Ba3In8Bi3 (space group Immm) was studied in r²SCAN+rVV10, where its density of states at the Fermi level with spin-orbit coupling equals 0.33 per eV per atom.